Ta5Sb4 [I4/m], (001) surface, 7.0 Å film by DFT-PBEsol -> surface energy σ 1.96 J m⁻²
SrScPt2Ga2(11-20) surface [P-3m1], 8.8 Å film by N12 (remark: doubtful: it includes the strain energy of another functional's geometry) -> surface energy σ 1.22 J m⁻²
HfNi4P2(001) surface [P42/mnm], 3.5 Å film by MACE-MPA-0 (machine-learned potential) -> surface energy σ 1.84 J m⁻²
Ca2HgSn [Fm-3m], (110) surface, 13.3 Å film by DFT-r2SCAN -> surface energy σ 0.68 J m⁻²
TaNb2Mo3(110) surface [P4/mmm], 9.0 Å film by DFT-PBEsol -> surface energy σ 2.90 J m⁻²
Pd2Cu7 [P-31m], (0001) surface, 12.5 Å film by DFT-r2SCAN -> surface energy σ 1.68 J m⁻²
Ni2CuAl [Pmmm], (110) surface, 6.2 Å film by DFT-PBEsol -> surface energy σ 1.88 J m⁻²
InGa4AlSb6(010) surface [Cm], 19.6 Å film by BLYP (remark: doubtful: it includes the strain energy of another functional's geometry) -> surface energy σ 0.21 J m⁻²
Hf2Nb2Zn [I4/mmm], (110) surface, 7.0 Å film by DFT-HSE06 (remark: doubtful: it includes the strain energy of another functional's geometry) -> surface energy σ 2.01 J m⁻²
BaMn2C2(100) surface [I4/mmm], 8.9 Å film by SevenNet-0 (machine-learned potential) -> surface energy σ 1.08 J m⁻²
RbKSe5(010) surface [Cm], 21.0 Å film by rev-vdW-DF2 (remark: doubtful: it includes the strain energy of another functional's geometry) -> surface energy σ 0.39 J m⁻²
NaCl-type SrS(110) surface, 4.2 Å film by DFT-HSE06 -> surface energy σ 0.72 J m⁻²
CoAgCu2(11-20) surface [R3m], 7.8 Å film by PET-OMat-S (machine-learned potential) -> surface energy σ 1.21 J m⁻²
BaHg2 [Imma], (110) surface, 8.6 Å film by BEEF-vdW (remark: doubtful: it includes the strain energy of another functional's geometry) -> surface energy σ 0.45 J m⁻²
SrPdIn4 [P21/m], (100) surface, 8.8 Å film by PET-OMAD-S (machine-learned potential) -> surface energy σ 0.76 J m⁻²
Ni7Ge2Si [I4/mmm], (100) surface, 5.4 Å film by DFT-r2SCAN -> surface energy σ 1.82 J m⁻²